First-principles data

## monoclinic O₇Ti₂V₂(010) slab (C2/m), thickness t = 4.3 Å
r²SCAN+D3(BJ)-ATM results
remark: doubtful: it includes the strain energy of another functional's geometry
surface energy: 1.36 J/m²

## cubic CoRuScZr(110) slab (F4̄3m), thickness t = 8.9 Å
DFT-HSE06 results
remark: doubtful: it includes the strain energy of another functional's geometry
surface energy: 2.26 J/m²

## V2CoPd (P4/mmm), (110) surface, 3.7 Å film
SevenNet-l3i5 (machine-learned potential) results
surface energy: 2.14 J/m²

## tetragonal ordered PbSe₀.₈Te₀.₂(001) slab (I4/mmm), thickness t = 15.4 Å
r²SCAN+SOC results
remark: doubtful: it includes the strain energy of another functional's geometry
surface energy: 0.21 J/m²